{"compound": "gaseous HfCl2(OH)", "system": "name: dichloro(hydroxo)hafnium", "method": "G0W0@ωB97X-D3(BJ)//ωB97X-D3(BJ)", "remark": "not checked against measurements", "ionization energy of occupied level 7, counted from the highest, degenerate levels grouped [eV]": 13.4, "ionization energy of occupied level 8, counted from the highest, degenerate levels grouped [eV]": 17.9, "ionization energy of occupied level 9, counted from the highest, degenerate levels grouped [eV]": 24.5, "ionization energy of occupied level 10, counted from the highest, degenerate levels grouped [eV]": 30.9}
{"compound": "gaseous ReOF5", "system": "name: pentafluorooxorhenium", "method": "G0W0@ωB97X-D3(BJ)//ωB97X-D3(BJ)", "remark": "not checked against measurements", "ionization energy of occupied level 7, counted from the highest, degenerate levels grouped [eV]": 19.0, "ionization energy of occupied level 8, counted from the highest, degenerate levels grouped [eV]": 19.5, "ionization energy of occupied level 9, counted from the highest, degenerate levels grouped [eV]": 20.0, "ionization energy of occupied level 10, counted from the highest, degenerate levels grouped [eV]": 31.6, "ionization energy of occupied level 11, counted from the highest, degenerate levels grouped [eV]": 36.6, "ionization energy of occupied level 12, counted from the highest, degenerate levels grouped [eV]": 37.8}
{"compound": "gaseous S2F10", "system": "name: disulfur decafluoride", "method": "G0W0@ωB97X-D3(BJ)//ωB97X-D3(BJ)", "ionization energy of occupied level 7, counted from the highest, degenerate levels grouped [eV]": 19.4}
{"compound": "gaseous Si(CF3)2", "system": "name: bis(trifluoromethyl)silicon", "method": "G0W0@ωB97X-D3(BJ)//ωB97X-D3(BJ)", "ionization energy of occupied level 7, counted from the highest, degenerate levels grouped [eV]": 16.2, "ionization energy of occupied level 8, counted from the highest, degenerate levels grouped [eV]": 17.0, "ionization energy of occupied level 9, counted from the highest, degenerate levels grouped [eV]": 19.4}